AsSb (P63/mmc) | MACE-MPA-0 (machine-learned potential) (remark: doubtful: it includes the strain energy of another functional's geometry) | energy relative to the C2/m structure: 112.1 meV/atom
SiO2 (I41/amd) | PBE0 (remark: doubtful: it includes the strain energy of another functional's geometry) | energy relative to the C2/m structure: 11.14 meV/atom
Sc₂O₃ (R3̄c) | LDA (remark: doubtful: it includes the strain energy of another functional's geometry) | energy relative to the C2/m structure: -45.86 meV/atom
zinc-blende InSb (F4̄3m) | PET-MAD-S 1.6 (machine-learned potential) | energy relative to the C2/m structure: -366.6 meV/atom
CdI2-type SiS₂ (P3̄m1) | LDA | energy relative to the C2/m structure: -112.4 meV/atom
lonsdaleite (C) (P6₃/mmc) | r2SCAN | energy relative to the C2/m structure: -202.2 meV/atom
YO₂ (Fm3̄m) | MACE-MPA-0 (machine-learned potential) | energy relative to the C2/m structure: 254.6 meV/atom
YCuS₂ (Pnma) | optB86b-vdW (remark: doubtful: it includes the strain energy of another functional's geometry) | energy relative to the C2/m structure: 5.79 meV/atom
SbSe₂ (C2/m), started as C2 | SCAN0 (remark: doubtful: it includes the strain energy of another functional's geometry) | energy relative to the C2/m structure: 0.24 meV/atom
Nb₃Cr (P6₃/mmc) | optB88-vdW (remark: doubtful: it includes the strain energy of another functional's geometry) | energy relative to the C2/m structure: 92.63 meV/atom
In4Bi (P-3m1) | RPA@r2SCAN (remark: doubtful: it includes the strain energy of another functional's geometry) | energy relative to the C2/m structure: 14.26 meV/atom
Ti₅Ir (P4/mmm) | MS-B86bl (remark: doubtful: it includes the strain energy of another functional's geometry) | energy relative to the C2/m structure: 28.16 meV/atom